DFT results

Ba₄BiOTe (Cmcm, #63) by r2SCAN+rVV10 => R at λ = 450 nm 26 %, R at λ = 550 nm 28 %, R at λ = 633 nm 24 %, R at λ = 650 nm 23 %
YMg₂ (Fd-3m, #227) by r²SCAN => R at λ = 450 nm 51 %, R at λ = 550 nm 50 %, R at λ = 633 nm 45 %, R at λ = 650 nm 49 %
La₆Sn₂ON (Fm-3m, #225) by r2SCAN+rVV10 => R at λ = 450 nm 42 %, R at λ = 550 nm 48 %, R at λ = 633 nm 46 %, R at λ = 650 nm 46 %
LaSc2Cu6 (P6/mmm) by r²SCAN => R at λ = 450 nm 46 %, R at λ = 550 nm 50 %, R at λ = 633 nm 71 %, R at λ = 650 nm 72 %
Ca₂Cu₅Zn₄ (Fmmm, #69) by r²SCAN => R at λ = 450 nm 60 %, R at λ = 550 nm 71 %, R at λ = 633 nm 74 %, R at λ = 650 nm 74 %
MgZrTa (Cmme, #67) by r²SCAN => R at λ = 450 nm 57 %, R at λ = 550 nm 61 %, R at λ = 633 nm 65 %, R at λ = 650 nm 65 %
C₁₀H₄AgN₂S₈ (Pnnm, #58) by r2SCAN+rVV10 => R at λ = 450 nm 17 %, R at λ = 550 nm 14 %, R at λ = 633 nm 12 %, R at λ = 650 nm 11 %
TaRh₆In₅ (Cmmm, #65) by r²SCAN => R at λ = 450 nm 52 %, R at λ = 550 nm 53 %, R at λ = 633 nm 50 %, R at λ = 650 nm 50 %